Computed values

With DFT (PBEsol), we obtain for a hydrogen-for-oxygen substitution (HO) in zinc aluminate spinel (Fd-3m) (1/16 substitution) a substitution energy of 6.99 eV.

With r2SCAN+rVV10, we obtain for Br substituting for S (site 1 of 4) in HfZrNb2S8 (C2/m) (1 in 16) a substitution energy of -0.69 eV.

Calculations on a silicon-for-arsenic substitution (SiAs) (next to 2 Ga and 2 In) in InGa3PAs3 (P1) (1/12 substitution) with DFT (PBEsol) yield a substitution energy of 1.36 eV.

With r2SCAN meta-GGA, we obtain for Sn substituting for Al in MnFe2Al (I4/mmm) (1 in 8) (remark: doubtful: it includes the strain energy of another functional's geometry) a substitution energy of 2.97 eV.

With HSE06 hybrid DFT, we obtain for a thallium-for-indium substitution (TlIn) (site 2 of 2) in Mg12RhIn3 (P4/mmm) (1/6 substitution) a substitution energy of 0.13 eV.

With DFT (PBEsol), we obtain for Zr substituting for Ti in TiRhCuSn (F-43m) (1 in 8) a substitution energy of -0.27 eV.

Calculations on a phosphorus-for-copper substitution (PCu) in 2H delafossite copper aluminum dioxide (1/8 substitution) with DFT (PBEsol) yield a substitution energy of 0.81 eV.

With r2SCAN meta-GGA, we obtain for a silver-for-magnesium substitution (AgMg) in CaMgIn (I4/mmm) (1/10 substitution) a substitution energy of 0.09 eV.